At the r²SCAN+rVV10 level, the band of the bend of SiH bonded to C and two Si (the 3rd highest in wavenumber of 3 such; one mode per cell) at the reacting site after the step Si2H6(g) → Si2H5* + H* (at the two atoms of one dimer (bare Si and bare C)) on bare silicon (001) surface with a 2×1 reconstruction (simulation cell of 2.4 nm²) (remark: the product may have lower forms) shows a harmonic wavenumber of 614 cm-1 and a harmonic wavenumber with D in place of H of 457 cm-1.
At the PBEsol level, the band of the antisymmetric C-H stretch of CH3 bonded to N (the higher in wavenumber of 2 such; one mode per cell) at the reacting site after the step O-Hf(C5H5)(NMe2)2* → O-HfH(C5H5)(NMe2)* + MeN=CH2 (earlier: HfCp(NMe2)3 binds at O-H and loses NMe2 as HNMe2) on (101)-oriented alpha-cristobalite SiO2 with 4.9 Q3 Si-OH surface sites per nm² (simulation cell of 1.6 nm²) (remark: such values missed their lab check in r2SCAN+rVV10; the product may have lower forms) shows a harmonic wavenumber of 3036 cm-1.